Q: What does WC give for substitutional arsenic (As_Si) in Si [Ia3̄] (1 of 64 replaced) (remark: doubtful: it includes the strain energy of another functional's geometry)?
A: The substitution energy is 0.35 eV.

Task: estimate the DFT-PBEsol result for tin on the indium site (Sn_In) in Sc₁₀In₃Te₃ [P6̄2m] (1 of 6 replaced).
Answer: substitution energy -0.77 eV

Q: What does rev-vdW-DF2 give for antimony on the selenium site (Sb_Se) (site 4 of 7) in Hf₂Zr₃Se₇Te₃ [P1] (1 of 14 replaced) (remark: doubtful: it includes the strain energy of another functional's geometry)?
A: The substitution energy is 2.18 eV.

Q: What does rVV10 give for As substituting for Se in TaPtSe2Te2 [P-3m1] (1 in 8)?
A: The substitution energy is 0.30 eV.

Task: estimate the DFT-HSE06 result for gold on the iridium site (Au_Ir) (next to 6 Ir, 2 Ru and 5 Si) in RuIr₃Si₂ [Pmc2₁] (1 of 12 replaced).
Answer: substitution energy 1.60 eV

Task: estimate the r2SCAN+D3(BJ)-ATM result for antimony on the tellurium site (Sb_Te) (next to 3 Na, 1 Sr and 2 Th) in Na₂SrThTe₄ [P2/m] (1 of 16 replaced) (remark: doubtful: it includes the strain energy of another functional's geometry).
Answer: substitution energy 2.32 eV

Task: estimate the LAK result for tin on the aluminum site (Sn_Al) (site 4 of 4) in Ga₄Al₄AsSb₇ [Cm] (1 of 12 replaced) (remark: doubtful: it includes the strain energy of another functional's geometry).
Answer: substitution energy 1.14 eV

Q: What does r2SCAN+SOC give for barium on the strontium site (Ba_Sr) in SrZn₂Al₆ [P4/mmm] (1 of 4 replaced)?
A: The substitution energy is 0.37 eV.

Q: What does SCAN+rVV10 give for molybdenum on the chromium site (Mo_Cr) (8-fold site) in Cr₅Ge₃C [P6₃/mcm] (1 of 20 replaced) (remark: doubtful: it includes the strain energy of another functional's geometry)?
A: The substitution energy is 0.04 eV.

Task: estimate the WC result for selenium on the oxygen site (Se_O) in LiNbO3-type LiTaO₃ (1 of 24 replaced) (remark: doubtful: it includes the strain energy of another functional's geometry).
Answer: substitution energy 5.75 eV

Task: estimate the PET-OMat-S (machine-learned potential) result for cobalt on the iridium site (Co_Ir) in Ta₄Ir [I4/m] (1 of 5 replaced).
Answer: substitution energy 1.37 eV

Task: estimate the SevenNet-0 (machine-learned potential) result for lead on the silicon site (Pb_Si) (next to 4 Mn and 1 Si) in MnFeSi₄ [P4/mmm] (1 of 36 replaced).
Answer: substitution energy 2.97 eV